## gas-phase reaction Hf(NEt2)(OMe)3 → Hf(OMe)3 + NEt2
ωB97M-V//PBE0-D3(BJ) results
remark: not checked against measurements
bond-breaking enthalpy at 298 K: 372.2 kJ/mol
Gibbs energy change on reaction at 298 K and 1 bar: 309 kJ/mol
Gibbs energy change on reaction at 500 K and 1 bar: 263 kJ/mol
Gibbs energy change on reaction at 700 K and 1 bar: 217 kJ/mol

## the gas-phase reaction Sc(C5Me5)3 → Sc(C5Me5)2 + C5Me5
ωB97M-V//PBE0-D3(BJ) results
remark: not checked against measurements
bond-breaking enthalpy at 298 K: 145.3 kJ/mol
Gibbs energy change on reaction at 298 K and 1 bar: 63 kJ/mol
Gibbs energy change on reaction at 500 K and 1 bar: 8 kJ/mol
Gibbs energy change on reaction at 700 K and 1 bar: -46 kJ/mol

## gas-phase reaction Ag(NH2) → Ag + NH2
ωB97M(2)//PBE0-D3(BJ) results
remark: not checked against measurements
bond-breaking enthalpy at 298 K: 185.3 kJ/mol

## gas-phase reaction WOCl4(thf) → WOCl4 + THF, thf: tetrahydrofuran
ωB97M(2)//PBE0-D3(BJ) results
remark: this method missed its lab check
bond-breaking enthalpy at 298 K: 91.0 kJ/mol

## gas-phase reaction Si(NSi2H6)(OMe)3 → Si(OMe)3 + NSi2H6, NSi2H6: disilylamido
r2SCAN-D4//PBE0-D3(BJ) results
remark: not checked against measurements
bond-breaking enthalpy at 298 K: 477.1 kJ/mol

## gas-phase reaction SnMe2(OMe)2 → SnMe2(OMe) + OMe
r2SCAN-D4//PBE0-D3(BJ) results
remark: not checked against measurements
bond-breaking enthalpy at 298 K: 308.6 kJ/mol

## the gas-phase reaction Co(iPr-fmd)3 → Co(iPr-fmd)2 + iPr-fmd, iPr-fmd: N,N'-diisopropylformamidinato
r2SCAN-D4//PBE0-D3(BJ) results
remark: not checked against measurements; the functionals disagree widely
bond-breaking enthalpy at 298 K: 199.9 kJ/mol

## gas-phase reaction TiCl4(NH3) → TiCl4 + NH3
ωB97M(2)//PBE0-D3(BJ) results
remark: not checked against measurements
bond-breaking enthalpy at 298 K: 64.6 kJ/mol

## gas-phase reaction Zr(NMe2)4(PH3) → Zr(NMe2)4 + PH3
ωB97M(2)//PBE0-D3(BJ) results
remark: not checked against measurements
bond-breaking enthalpy at 298 K: 17.3 kJ/mol

## the gas-phase reaction Ti(OMe)4 → Ti(OMe)3 + OMe
CCSD(T)//PBE0-D3(BJ) results
remark: not checked against measurements
bond-breaking enthalpy at 298 K: 396.4 kJ/mol

## the gas-phase reaction HfF(NMe2)3 → HfF(NMe2)2 + NMe2
r2SCAN-D4//PBE0-D3(BJ) results
remark: not checked against measurements
bond-breaking enthalpy at 298 K: 363.2 kJ/mol

## gas-phase reaction Zr(CH2tBu)Cl3 → ZrCl3 + CH2tBu
CCSD(T)//PBE0-D3(BJ) results
remark: not checked against measurements
bond-breaking enthalpy at 298 K: 284.1 kJ/mol